Simulation summary

rhombohedral alite (tricalcium silicate) by GW (G₀W₀@r2SCAN) → computed E_gap 5.70 eV
Fe2CoGa in F-43m by r²SCAN → N(EF) 0.69 per eV per atom
Sr3Au4Bi2 in C2/m by r2SCAN+rVV10 → K0 53 GPa
C16H28Cl2F6P2Pd in P-1 by r2SCAN+rVV10 → P-site Vzz -7.20 ×10²¹ V/m², EFG asymmetry parameter η at the P site 0.92, Cl-site Vzz 20.9 ×10²¹ V/m², EFG asymmetry parameter η at the Cl site 0.15, Cl quadrupolar coupling constant CQ (absolute value) 41.2 MHz, maximum chlorine nuclear quadrupole resonance (NQR) frequency 20.7 MHz
TlSe-type InGaTe2 by r2SCAN+rVV10 → occupation n_5s per Te atom 1.7, occupied Te 5s band centre relative to EF -11.37 eV, occupation n_5p per Te atom 4.2, occupied Te 5p band centre relative to EF -2.98 eV
Rb2Cd2TeSe2 in C2/m by r2SCAN+rVV10 → mean Bader atomic volume of rubidium 29.5 Å³, mean Bader atomic volume of cadmium 22.5 Å³, mean Bader atomic volume of tellurium 50.9 Å³, mean Bader atomic volume of selenium 38.9 Å³
Pu2SnCl8 in C2/m by r2SCAN+rVV10 → E_hull 62 meV/atom, atomisation energy per atom 4.04 eV/atom, ρ_calc 5.08 g cm⁻³, ΔHf (incl. SOC) -2.079 eV/atom
V2Co3Ga2 in R-3m by r²SCAN → V-site Vzz 6.20 ×10²¹ V/m², EFG asymmetry parameter η at the V site 0.00, V quadrupolar coupling constant CQ (absolute value) 7.79 MHz, maximum vanadium nuclear quadrupole resonance (NQR) frequency 1.67 MHz, Ga-site Vzz -3.80 ×10²¹ V/m², EFG asymmetry parameter η at the Ga site 0.00
Nb4NiGe in P4/mcc by r²SCAN → ωp 2.51 eV, root-mean-square Fermi velocity 2.05 ×10⁵ m/s, figure of merit ρ0λ 17.4 ×10⁻¹⁶ Ω m², smallest principal plasma frequency 2.07 eV, largest principal value of ωp 3.21 eV, ρλ along the most favorable axis 11.1 ×10⁻¹⁶ Ω m²
Ca2BiMnO6 in P21/m by r2SCAN+U → separation of the two highest valence bands in the VBM spin channel 0.21 eV
pyrochlore Y2Mn2O7 by r2SCAN+U → magnetic moment on the manganese atom 2.71 μ_B
Pa6UN12 in R-3 by r²SCAN → occupation n_5f per U atom 2.7, occupied U 5f band centre relative to the VBM -1.26 eV, occupation n_2p per N atom 3.7, occupied N 2p band centre relative to the VBM -1.89 eV